1. V_O in amorphous In-Ta-O (In:Ta = 5:1 at. ratio), mean over sites, Fermi level at the conduction band minimum, against ½O2: HSE06 (relaxed in HSE06) (remark: a learned potential made the glass; not checked against measurements; single trapped electrons weren't searched, and may be lower in hybrids) formation energy in charge state +2 2.63 eV